Computed values

antiparallel bilayer of SnSe2 on GaSe midway between AbbA BaC and AbbA CbA stacking, bottom-up stacking notation, uppercase anions, strained into a commensurate 1×1 cell
functional: HSE06-D3(BJ) on r2SCAN+rVV10 geometries
remark: not checked against measurements; sensitive to the layer spacing, which this method didn't relax
total energy relative to the AbbA BaC-stacked bilayer: 19.79 meV per unit cell

isolated Tc⁰–La⁰ atom pair, lowest electronic state obtained, classical binary collision, repulsive part of the potential only, energy in the centre-of-mass frame
functional: scalar-relativistic LDA
remark: not checked against measurements
diffusion cross-section Q⁽¹⁾ at E = 100 eV: 4.92 Å²
diffusion cross-section Q⁽¹⁾ at E = 300 eV: 3.37 Å²
diffusion cross-section Q⁽¹⁾ at E = 1000 eV: 1.95 Å²
diffusion cross-section Q⁽¹⁾ at E = 3000 eV: 1.06 Å²